Computed values

When the Ca-Mg-Ag compound Ca2MgAg3 (P63/mmc) is calculated with r2SCAN meta-GGA, the electric field gradient Vzz at Ca is 0.54 ×10²¹ V/m², the EFG asymmetry parameter η at the Ca site is 0.00, the magnitude of CQ(Ca) is 0.534 MHz, the maximum calcium nuclear quadrupole resonance (NQR) frequency is 0.115 MHz, the electric field gradient Vzz at Mg is -0.39 ×10²¹ V/m² and the EFG asymmetry parameter η at the Mg site is 0.00.
We ran r2SCAN meta-GGA on irarsite (IrAsS) (P213) and found that its linear pressure coefficient of Eg is -12.9 meV/GPa, its calculated slope of Eg versus the natural logarithm of volume is 2.35 eV, its calculated derivative of the smallest direct gap with respect to ln V is -2.02 eV and its bulk modulus −V(∂P/∂V) is 182 GPa.
When CaMg2MoN4 (calcium magnesium molybdenum nitride) (Pmn21) is calculated with r2SCAN meta-GGA, the bulk-to-shear modulus ratio is 2.36, the longitudinal wave speed cL is 7.08 km/s, the speed of sound (transverse waves) is 3.68 km/s, the average sound speed v_avg is 4.12 km/s, the Debye temperature TD is 509 K and the minimum lattice thermal conductivity is 1.4 W/m-K.
We ran r2SCAN meta-GGA on the Au-Ga-Bi compound Au4Ga2Bi3 (C2/m) and found that its ρλ product along the least favorable axis is 15.2 ×10⁻¹⁶ Ω m².
When Cl6Fe2I (C2/c) is calculated with r2SCAN+U+rVV10, the ΔHf is -0.8 eV atom⁻¹.
We ran r2SCAN+rVV10 on KHg2GaBr4 (potassium mercury gallium bromide) (Fddd) and found that its avg. Bader vol. (K) is 23.8 Å^3, its avg. Bader vol. (Hg) is 48.4 Å^3, its avg. Bader vol. (Ga) is 12.2 Å^3 and its avg. Bader vol. (Br) is 40.2 Å^3.
We ran r2SCAN+U on Cs3UCl8 (cesium uranium chloride) (P63mc) and found that its net spin moment is 0.1 Bohr magnetons per atom.
We ran r2SCAN meta-GGA on Sr2AgGaF8 (strontium silver gallium fluoride) (C2/m) and found that its electric field gradient Vzz at Ag is -16.6 ×10²¹ V/m², its EFG asymmetry parameter η at the Ag site is 0.60, its electric field gradient Vzz at Sr is -5.93 ×10²¹ V/m², its EFG asymmetry parameter η at the Sr site is 0.51, its magnitude of CQ(Sr) is 43.7 MHz and its maximum strontium nuclear quadrupole resonance (NQR) frequency is 7.13 MHz.